Computed values

## reaction of adsorbed Rh(hfac) with adsorbed O to give adsorbed Rh(CF3C(O)CC(CF3)O) and adsorbed OH on Rh(100), hfac: hexafluoroacetylacetonate
harmonic transition-state theory on rev-vdW-DF2 results
remark: this method missed its lab check on barriers; a bond is so stretched that an adsorbate may be little more than its pieces; the barrier may be too low, as DFT didn't follow the whole path
log10(kf/s⁻¹) at 200 °C, per site at unit coverages: 0.7
log10(kf/s⁻¹) at 300 °C, per site at unit coverages: 2.8
log10(kf/s⁻¹) at 400 °C, per site at unit coverages: 4.2

## the reaction SiH3CH3* → CH3* + SiH3* on Si-terminated NbSi2(10-12) precovered with 7.8 CH3O per nm², 1.53 nm² cell
harmonic transition-state theory on rev-vdW-DF2 results
remark: this method missed its lab check on clean surfaces' barriers; the surface itself rearranges; an adsorbed state may be short-lived; the layer rearranges into a higher form than its reference, and a lower one may exist; only an estimate, as no saddle converged
log10 k_fwd (s⁻¹) at 200 °C: -14.4
log10 k_fwd (s⁻¹) at 300 °C: -10.2
log10 k_fwd (s⁻¹) at 400 °C: -7.3

## CH2C(ads) → CH2(ads) + C(ads) on Ir(100)
harmonic transition-state theory on optB88-vdW//rev-vdW-DF2 results
remark: the same calculation in rev-vdW-DF2 missed its lab check on barriers
log10 k_fwd (s⁻¹) at 200 °C: -1.6
log10 k_fwd (s⁻¹) at 300 °C: 1.0
log10 k_fwd (s⁻¹) at 400 °C: 2.8
log₁₀(k_−1/s⁻¹), reverse step, per site with θ = 1 for each reacting adsorbate, T = 300 °C: -0.3

## the reaction AlH(CH3)2* → AlH(CH3)* + CH3* on Al-terminated θ-CuAl2(001) precovered with 2.2 hfac per nm², 1.83 nm² cell, hfac: hexafluoroacetylacetonate
harmonic transition-state theory on optB88-vdW//rev-vdW-DF2 results
remark: the same calculation in rev-vdW-DF2 missed its lab check on clean surfaces' barriers; the layer rearranges into a lower form than its reference; counts from the reactant's rearranged layer; the search may have missed a lower arrangement of the layer
log10 k_fwd (s⁻¹) at 200 °C: 10.4
log10 k_fwd (s⁻¹) at 300 °C: 10.9
log10 k_fwd (s⁻¹) at 400 °C: 11.2

## reaction TaH2(NH3)Cp2* → TaH2(NH2)Cp2* + H* on N-terminated ε-TaN(10-11)
harmonic transition-state theory on rev-vdW-DF2 results
remark: this method missed its lab check on barriers; an adsorbate's ring lies on the surface, and has nearly left its metal; the saddle is mainly another motion than the bond's breaking
log10 k_fwd (s⁻¹) at 200 °C: 0.0
log10 k_fwd (s⁻¹) at 300 °C: 2.5
log10 k_fwd (s⁻¹) at 400 °C: 4.2

## reaction Ru(C6H6)(chd)* → Ru(chd)* + C6H6* on Ru(0001) precovered with 7.5 CO per nm², 1.59 nm² cell, chd: 1,3-cyclohexadiene
harmonic transition-state theory on RPBE//rev-vdW-DF2 results
remark: the path may rise further; only an estimate, as no saddle converged; may be too fast, as any rise to the separated fragments isn't counted; the reactant is unbound in this method, so this means little
log10 k_fwd (s⁻¹) at 200 °C: 1.1
log10 k_fwd (s⁻¹) at 300 °C: 3.0
log10 k_fwd (s⁻¹) at 400 °C: 4.4

## Si2H6(ads) → SiH3SiH2(ads) + H(ads) over O-precovered (13.4 per nm²) Ru/Si-terminated RuSi(110) of the CsCl type, surface cell area 0.97 nm²
harmonic transition-state theory on optB88-vdW//rev-vdW-DF2 results
remark: the same calculation in rev-vdW-DF2 missed its lab check on clean surfaces' barriers; the surface itself rearranges; it may split as it lands; the layer has a lower arrangement that the search missed; the saddle has no imaginary mode on a rigid slab; may include a further rebuilding of the surface; DFT didn't follow the whole path
log10 k_fwd (s⁻¹) at 200 °C: 8.5
log10 k_fwd (s⁻¹) at 300 °C: 8.9
log10 k_fwd (s⁻¹) at 400 °C: 9.1

## elementary step SiH4* → SiH3* + H* on the Si-terminated (210) surface of HfSi (cell with b < c < a)
harmonic transition-state theory on optB88-vdW//rev-vdW-DF2 results
remark: the same calculation in rev-vdW-DF2 missed its lab check on barriers
log10 k_fwd (s⁻¹) at 200 °C: 11.4
log10 k_fwd (s⁻¹) at 300 °C: 11.8
log10 k_fwd (s⁻¹) at 400 °C: 12.0
log₁₀(k_−1/s⁻¹), reverse step, per site with θ = 1 for each reacting adsorbate, T = 300 °C: 11.7
log10 of the fraction of gas-phase collisions with the surface that lead to reaction at 300 °C: 0.0

## *AlClF → *AlF + *Cl on the Al/Ru-terminated RuAl(110) facet
harmonic transition-state theory on optB88-vdW//rev-vdW-DF2 results
remark: the same calculation in rev-vdW-DF2 missed its lab check on barriers
log10 k_fwd (s⁻¹) at 200 °C: 10.6
log10 k_fwd (s⁻¹) at 300 °C: 10.9
log10 k_fwd (s⁻¹) at 400 °C: 11.1
log₁₀(k_−1/s⁻¹), reverse step, per site with θ = 1 for each reacting adsorbate, T = 300 °C: 10.5

## the reaction H2* → 2 H* on Si-terminated TaSi2(10-12) precovered with 5.2 Cl per nm², 1.53 nm² cell
harmonic transition-state theory on rev-vdW-DF2 results
remark: this method missed its lab check on clean surfaces' barriers
log10 k_fwd (s⁻¹) at 200 °C: 8.0
log10 k_fwd (s⁻¹) at 300 °C: 8.3
log10 k_fwd (s⁻¹) at 400 °C: 8.5
log₁₀(k_−1/s⁻¹), reverse step, per site with θ = 1 for each reacting adsorbate, T = 300 °C: 8.0
log10 of the reactive uptake coefficient at 300 °C, excluding site blocking by the layer: -3.2

## the reaction SiH3Cl* → SiH2Cl* + H* on Ni-terminated δ-Ni2Si(100) (axes b < a < c) precovered with 2.9 PF3 per nm², 1.05 nm² cell
harmonic transition-state theory on optB88-vdW//rev-vdW-DF2 results
remark: the same calculation in rev-vdW-DF2 missed its lab check on clean surfaces' barriers; an adsorbed state may be short-lived; it may split as it lands
log10 k_fwd (s⁻¹) at 200 °C: 13.0
log10 k_fwd (s⁻¹) at 300 °C: 13.0
log10 k_fwd (s⁻¹) at 400 °C: 13.0

## SiH3Cl* → SiH3* + Cl* on Ni/Si-terminated NiSi(111) with 8.6 preadsorbed CO per nm², surface cell area 1.16 nm²
harmonic transition-state theory on rev-vdW-DF2 results
remark: this method missed its lab check on clean surfaces' barriers; the surface itself rearranges; the barrier may be too high, as the path starts above the reactants' lowest state; the layer rearranges into a higher form than its reference, and a lower one may exist
log10 k_fwd (s⁻¹) at 200 °C: -10.1
log10 k_fwd (s⁻¹) at 300 °C: -6.3
log10 k_fwd (s⁻¹) at 400 °C: -3.7

## surface reaction CCCC(CF2)O* → CCCC(CF)O* + F* over η2-CuAl(001) (Al/Cu termination, b < c < a setting)
harmonic transition-state theory on r²SCAN+rVV10//rev-vdW-DF2 results
remark: the same calculation in rev-vdW-DF2 missed its lab check on barriers; the saddle has no imaginary mode on a rigid slab; the saddle is mainly another motion than the bond's breaking
log10 k_fwd (s⁻¹) at 200 °C: 8.7
log10 k_fwd (s⁻¹) at 300 °C: 9.4
log10 k_fwd (s⁻¹) at 400 °C: 9.8

## reaction AlCpCl* → Al(Cp)* + Cl* on Al/Co-terminated CoAl(110)
harmonic transition-state theory on r²SCAN+rVV10//rev-vdW-DF2 results
remark: the same calculation in rev-vdW-DF2 missed its lab check on barriers; an adsorbate's ring lies on the surface, and has nearly left its metal; the slab's lower magnetic state isn't used
log10 k_fwd (s⁻¹) at 200 °C: 2.7
log10 k_fwd (s⁻¹) at 300 °C: 4.4
log10 k_fwd (s⁻¹) at 400 °C: 5.6

## the reaction MoCp(CO)2(NO)* → MoCp(CO)(NO)* + CO* on Mo(111)
harmonic transition-state theory on rev-vdW-DF2 results
remark: this method missed its lab check on barriers; an adsorbate's ring lies on the surface, and has nearly left its metal; it probably has a faster way to split
log10 k_fwd (s⁻¹) at 200 °C: 11.9
log10 k_fwd (s⁻¹) at 300 °C: 12.2
log10 k_fwd (s⁻¹) at 400 °C: 12.3

## *CH3NHCH2CH2N(CH3)CH3 → *CH3N(CH3)CH2CH2NCH3 + *H on Ni2Al3(10-11) (Al-terminated)
harmonic transition-state theory on RPBE//rev-vdW-DF2 results
log10 k_fwd (s⁻¹) at 200 °C: 7.2
log10 k_fwd (s⁻¹) at 300 °C: 8.2
log10 k_fwd (s⁻¹) at 400 °C: 9.0
log₁₀(k_−1/s⁻¹), reverse step, per site with θ = 1 for each reacting adsorbate, T = 300 °C: 0.7
log10 of the fraction of gas-phase collisions with the surface that lead to reaction at 300 °C: -7.9